a substrate-free film of 10 cation planes cut parallel to (110) from a halite-type ZnO crystal (Fm-3m) (2×2 cell, with 3 H2O taken up on each face per 51 Å² cell) was studied in r²SCAN+rVV10 (remark: not checked against measurements), where its ⟨M–OH⟩ bond length for surface OH shared by 4 metal centers equals 2.16 Å and its mean Bader charge qB of surface OH species shared by 4 metal centres equals -0.68 e.